Q: What does ωB97M-V//r²SCAN+rVV10 give for the reaction Mg* + 2 HCl(g) + PMe3(g) → Mg vacancy holding 2 H + MgCl2(PMe3)(g) at a top Mg atom (originally bonded to 5 O) on clean (100) surface of MgO (1.41 nm² supercell) (remark: not checked against measurements)?
A: The ΔE_overall per atom removed is -0.01 eV.

Q: What does PBE0-D3(BJ)//ωB97X-D3(BJ) give for gaseous NiH⁻ (triplet, anion of: nickel monohydride) (remark: the singlet is spin-contaminated, so the true gap is probably about twice this; a ground state's spin is unsure)?
A: The electronic energy of the singlet state with respect to the triplet state is 0.16 eV.

Task: estimate the r²SCAN with HSE06 band edges result for the H_As defect in zinc-blende AlAs (No. 216) (under the most favourable growth conditions for the dopant, Δμ_H = -0.71 eV and Δμ_As = -1.25 eV relative to the elemental phases) (remark: an unsure finite-size correction; not checked against measurements).
Answer: ΔEf(q = -3) with the Fermi energy at the VBM 9.86 eV

Task: estimate the ωB97M-V//ωB97X-D3(BJ) result for the gas-phase dissociation Ir(MeCp)(cod) → Ir(MeCp) + cod (cod: 1,5-cyclooctadiene) (remark: not checked against measurements).
Answer: bond cleavage energy at 0 K 5.22 eV

Q: What does ωB97M-V//PBE0-D3(BJ) give for the gas-phase reaction BHCl2 → BCl + HCl (remark: this method missed its lab check on main-group barriers)?
A: The single-step activation enthalpy at 298 K is 360.9 kJ mol⁻¹.

Q: What does CCSD(T)//ωB97X-D3(BJ) give for dissociative electron capture by gaseous LaCl3 to give LaCl2⁻ and atomic chlorine (remark: not checked against measurements)?
A: The 0 K thermochemical limit for the reaction is 3.81 eV.

Task: estimate the r²SCAN + SOC + Boltzmann transport with a constant mean free path result for KCu2Se2 (No. 139) (r2SCAN lattice parameters and atomic positions) (remark: the same calculation in r2SCAN missed its lab check; so anisotropic that a polycrystal's value can lie far from the mean).
Answer: Hall carrier density at 295 K from the absolute value of the average Hall coefficient 1.29 ×10²² cm⁻³ and Hall mobility per nm of mean free path at 295 K 1.95 cm2/V·s

Task: estimate the PBE0-D3(BJ)//ωB97X-D3(BJ) result for e + PCl2(SH) → Cl + PCl(SH)+ + 2e (dissociative ionization, gas phase) (remark: not checked against measurements).
Answer: 0 K thermochemical limit for the reaction 11.22 eV

Task: estimate the ωB97M(2)//PBE0-D3(BJ) result for the gas-phase reaction GaH2F → GaH + HF (remark: not checked against measurements).
Answer: single-step enthalpy barrier at 298 K 237.3 kJ mol⁻¹

Q: What does scalar-relativistic LDA give for an isolated pair of neutral V and Zn atoms (lowest electronic state found, classical scattering by the repulsive part of the potential, by centre-of-mass energy) (remark: not checked against measurements)?
A: The transport cross-section σtr at E = 100 eV is 3.40 Å², the transport cross-section σtr at E = 300 eV is 2.04 Å², the transport cross-section σtr at E = 1000 eV is 1.06 Å² and the transport cross-section σtr at E = 3000 eV is 0.552 Å².

Q: What does HSE06 ΔSCF on r²SCAN+rVV10 geometries give for a C atom (in C10H29N4Ta; bonded to N and 3 C) of reacted Ta(NtBu)(NMe2)3 (turned into C10H29N4Ta (with H2 from the slab, on O)) on α-cristobalite SiO2(101) with 4.9 single silanols per nm² (coverage 0.61 per nm²) (remark: not checked against measurements; other products may be lower)?
A: The core-level C 1s binding-energy shift (relative to C bonded to N and 3 C in gaseous Ta(NtBu)(NMe2)3) is 0.78 eV.

Task: estimate the r2SCAN result for interstitial H in non-crystalline InGaZnO4 (one H–Ga bond (1.60 Å) and one H–Zn bond (1.82 Å), first O neighbour of H at 2.50 Å, defect in the -1 charge state) (remark: a learned potential made the glass; this method's wavenumbers just missed their lab check).
Answer: maximum harmonic vibrational wavenumber of H 1683 cm⁻¹ and net atomic charge of H from Bader analysis -0.41 e